First-principles data

Formula	Symmetry	System	Method	Remark	Highest-frequency Γ mode without LO–TO splitting [1/cm]
Ge4SSeTe2	Cmmm	-	PET-OMAD-S (machine-learned potential)	without LO-TO splitting	197
Ta₂FeCu	P4/mmm, no. 123	-	PBEsol	without LO-TO splitting	190
TiPdPt₆	C2/m, no. 12	-	PET-OMAD-S (machine-learned potential)	without LO-TO splitting	221
YTi₂Ir₂	I4/mmm, no. 139	-	PET-OMat-S (machine-learned potential)	without LO-TO splitting	297
Mg2FeIr4Ge3	P-4m2	-	PET-OMat-S (machine-learned potential)	without LO-TO splitting	294
NbMoB2	Amm2	-	SevenNet-0 (machine-learned potential)	without LO-TO splitting	574
Sr2PtO2F2	I4/mmm	-	SevenNet-l3i5 (machine-learned potential)	without LO-TO splitting	521
RuIr₈	I4/mmm, no. 139	-	GFN1-xTB (tight binding)	without LO-TO splitting	136
C₂₀H₈S₂	P2₁/c, no. 14	-	r²SCAN+D3(BJ)	without LO-TO splitting	3191
Ta₃Nb₂Al₆	Cmmm, no. 65	-	PET-OMAD-S (machine-learned potential)	without LO-TO splitting	442
TiTa₆Nb₂	P-3m1, no. 164	-	PET-OMat-S (machine-learned potential)	without LO-TO splitting	195
ScSbSe3	P21/m	-	SevenNet-l3i5+D3(BJ) (machine-learned potential)	without LO-TO splitting	255
Ga₂Al₂SbAs₃	P3m1, no. 156	-	GFN1-xTB (tight binding)	without LO-TO splitting	376
Ag₂Cu₅	I4/mmm, no. 139	started as I4/mmm	PBEsol	without LO-TO splitting	247
Al₄W₅	P-3m1, no. 164	-	PBEsol	without LO-TO splitting	346
Na2GeN2	C2/m	-	PBEsol	without LO-TO splitting	949
Fe₆Co	R-3m, no. 166	-	PBEsol	without LO-TO splitting	305
ScSnCl₅	Immm, no. 71	-	PET-MAD-S 1.6 (machine-learned potential)	without LO-TO splitting	301
MnZn₄Cd₂	I4/mmm, no. 139	-	MACE-MPA-0 (machine-learned potential)	not the ground state; without LO-TO splitting	203
NiAg₈In₅	Amm2, no. 38	-	MACE-MPA-0 (machine-learned potential)	without LO-TO splitting	158
Na₂LiMnH₆	P-3m1, no. 164	-	PBEsol	without LO-TO splitting	1661
Ag₄Au₅Pd	P2/m, no. 10	-	EAM (force field)	without LO-TO splitting	167
PbSnGePAs	P1, no. 1	-	HSE06	without LO-TO splitting	311
YFe2	Fd-3m	-	PBEsol	without LO-TO splitting	263
GaAl₆BN₈	P3m1, no. 156	-	PET-OMat-S (machine-learned potential)	without LO-TO splitting	1104
Pd₈Cd	I4/mmm, no. 139	-	GFN1-xTB (tight binding)	without LO-TO splitting	163
HgMg₄S₃Se₂	Imm2, no. 44	-	PET-MAD-S 1.6 (machine-learned potential)	without LO-TO splitting	376
Au₃BrI₂	Imm2, no. 44	-	PET-OMAD-S (machine-learned potential)	without LO-TO splitting	213
FeCo₇	P-6m2, no. 187	-	SevenNet-l3i5 (machine-learned potential)	without LO-TO splitting	277
AlBNSb	P3m1	-	PET-MAD-S 1.6 (machine-learned potential)	without LO-TO splitting	1152
Mo₃NbAl₂N₂	P3m1, no. 156	-	PET-MAD-S 1.6 (machine-learned potential)	without LO-TO splitting	566
Mn₆FeCo₅	Immm, no. 71	-	MEAM (force field)	without LO-TO splitting	260